Computed values

With r2SCAN, we obtain for Sc3Sb2Se [Immm] a width of the spectral range with hyperbolic behavior of 0.00 eV, a metric chroma (C*) of 1, a CIE L* of 69, a red–green coordinate a* of 0.00, a b* of -1 and a minimum plasma energy over polarizations of 3.54 eV. Calculations on Mg2Pd6P [Immm] with r2SCAN yield a width of the spectral range with hyperbolic behavior of 0.00 eV, a metric chroma (C*) of 6, a CIE L* of 76, a red–green coordinate a* of 5, a b* of 3 and a minimum plasma energy over polarizations of 3.54 eV. With r2SCAN, we obtain for Ca4Ir6O19 [I23] a width of the spectral range with hyperbolic behavior of 0.00 eV, a metric chroma (C*) of 28, a CIE L* of 39, a red–green coordinate a* of 20, a b* of -20 and a flat-surface solar absorptance of 65 %. Calculations on HoWC2 [Pnma] with r2SCAN yield a width of the spectral range with hyperbolic behavior of 0.00 eV, a metric chroma (C*) of 4, a CIE L* of 74.2, a red–green coordinate a* of 1, a b* of 3 and a minimum plasma energy over polarizations of 2.52 eV. Calculations on Sc4Co3Ru [P4/mmm] with r2SCAN yield a width of the spectral range with hyperbolic behavior of 0.00 eV, a metric chroma (C*) of 2, a CIE L* of 75, a red–green coordinate a* of -2, a b* of 1 and a minimum plasma energy over polarizations of 1.89 eV. Calculations on Sr3Mg2Sb4 [C2/m] with r2SCAN+rVV10 yield a width of the spectral range with hyperbolic behavior of 0.09 eV, a metric chroma (C*) of 5, a CIE L* of 66.5, a red–green coordinate a* of -1, a b* of -5 and a flat-surface solar absorptance of 68 %. Calculations on TaFeP [Pnma] with r2SCAN yield a width of the spectral range with hyperbolic behavior of 0.00 eV, a metric chroma (C*) of 3, a CIE L* of 78.8, a red–green coordinate a* of 2, a b* of 2 and a minimum plasma energy over polarizations of 1.63 eV. With r2SCAN, we obtain for Zr6MnZn5 [Immm] a width of the spectral range with hyperbolic behavior of 0.00 eV, a metric chroma (C*) of 2, a CIE L* of 78.8, a red–green coordinate a* of -1, a b* of 2 and a minimum plasma energy over polarizations of 2.00 eV.